| Crystal | Symmetry | Theory | Remark | Formation energy per atom [eV atom⁻¹] | measured |
|---|---|---|---|---|---|
| A-type Y2O3 | P-3m1 | PBE | - | -3.5 | Y2O3 (Ia-3): formation enthalpy -1905.3 kJ/mol (298 K) |
| CdI2-type SiS2 | P-3m1 | optB88-vdW | - | -0.7 | SiS2 (Ibam): formation enthalpy -250.6 kJ/mol, or -0.8658 eV/atom (298 K) |
| MoNbN | P3m1 | MACE-MPA-0 (machine-learned potential) | - | -0.5 | - |
| In3Al2As4Bi | R3m | PBE+D3 | - | -0.2 | - |
| Au3 Cl6 Li2 | C2/m | PBEsol | doubtful: it includes the strain energy of another functional's geometry | -0.6 | - |
| HgMgS2 | P3m1 | PBE | - | -0.8 | - |
| K1 Sn2 | Fd-3m | PBE+D3(BJ) | doubtful | -0.2 | - |
| Nb1 Ru9 Ta1 Ti1 | P4mm | MACE-MPA-0 (machine-learned potential) | - | -0.2 | - |
| Cd1 Hg1 Se1 Te1 | P3m1 | PBEsol | - | -0.3 | - |
| Ge2 Si1 | P-6m2 | PET-MAD-S 1.6 (machine-learned potential) | - | 0.0 | - |
| In1 N2 Sc1 | P4/mmm | PBE | - | -0.7 | - |
| Pt1 Te2 | P-3m1 | LDA | - | -0.4 | formation enthalpy -14 kcal/mol (298 K) |
| K2 O6 Sb1 Ta1 | P4/mmm | MACE-MPA-0 (machine-learned potential) | - | -2.2 | - |
| YIn3Ga2N6 | P3m1 | MACE-MPA-0 (machine-learned potential) | - | -0.1 | - |
| Al1 Ga1 O6 Sc2 | P-6m2 | SCAN | doubtful: it includes the strain energy of another functional's geometry | -3.3 | - |
| Co3 Ru2 Si10 | I4/mmm | SCAN | doubtful: it includes the strain energy of another functional's geometry | -0.4 | - |